Simulation summary

Formula, Space group, Case, Method, Remark, Surface energy [J/m²]
scandium tungsten rhenium carbide ScW2Re2C4, P63mc, (10-13)-oriented surface, r2SCAN, -, 2.72
LiTaNb2N4, Pbcn, (221) surface, r2SCAN, -, 2.41
tantalum nitride Ta3N4, I-43d, (110)-oriented surface, r2SCAN, -, 0.09
ruthenium osmium oxide RuOs2O6, Pnnm, (301)-oriented surface, r2SCAN, -, 1.63
YCoC, P42/mmc, (101) surface, PBEsol, -, 1.91
MoAl5 intermetallic, P6322, (21-30)-oriented surface, r2SCAN, -, 1.66
lithium iron molybdenum nitride LiFe2Mo3N6, Cmcm, (010)-oriented surface, PBEsol, -, 2.35
FeCo3 intermetallic, P-6m2, (10-12)-oriented surface, r2SCAN, -, 2.28
Zr3Co2Pd2Sn3 intermetallic, I-4m2, (001)-oriented surface, r2SCAN, -, 1.48
Pb2SbBr (10-17), R-3m, -, r2SCAN+rVV10, -, 0.38
potassium sodium antimonide K2Na7Sb3, P-3m1, (10-13)-oriented surface, r2SCAN, -, 0.38
Cs3Li2InSn3 intermetallic, Pnma, (011)-oriented surface, r2SCAN, -, 0.20
calcium titanium vanadium nitride Ca6Ti5VN12, Pmm2, (001)-oriented surface, r2SCAN, -, 1.02
zirconium titanium nitride Zr2TiN2, C2/m, (201)-oriented surface, r2SCAN, -, 1.96
samarium molybdenum manganese germanide Sm2MoMn3Ge4, P-4m2, (102)-oriented surface, r2SCAN, -, 1.43
sodium yttrium sulfide (10-17), R-3m, -, r2SCAN, -, 0.56
Cd3Cr9AsS15 (100), Pm, -, r2SCAN, -, 0.89
Mg3Co2, P4132, (211) surface, r2SCAN, -, 1.20
BaCu3O4, Cmmm, (111) surface, r2SCAN, -, 0.70
indium vanadate (301), I41/amd, -, r2SCAN, -, 0.74
cesium indium oxide CsInO2, I-42d, (101)-oriented surface, r2SCAN+rVV10, -, 0.87
vanadium chromium cobalt silicide VCrCo2Si2, P21/m, (10-1)-oriented surface, PBEsol, -, 2.85
tungsten cobalt boride W2CoB2, P4/mbm, "(100)-oriented surface, no spin", r2SCAN, -, 3.31
TiW2Al intermetallic, Fm-3m, (331)-oriented surface, r2SCAN, perhaps lowered by a distortion, 1.81
KSrTiOsO6 (100), F-43m, -, r2SCAN+U, -, 1.23
CuV8O20, P-1, (001) surface, r2SCAN, -, 0.20
Cs3SbTe4 (110), I-43m, -, r2SCAN+rVV10, may be polar, 0.34
osmium beryllium silicide OsBeSi, Pnma, (001)-oriented surface, r2SCAN, -, 2.31
potassium vanadium hydride KVH3, Pm-3m, (210)-oriented surface, r2SCAN+rVV10, -, 1.04
nickel aluminum antimonide NiAlSb, F-43m, "(100)-oriented surface, no spin", r2SCAN, -, 1.09
erbium iron carbide ErFeC, P42/mmc, (102)-oriented surface, r2SCAN, -, 1.73
C14 NbFe2 (11-22), -, -, r2SCAN, -, 2.66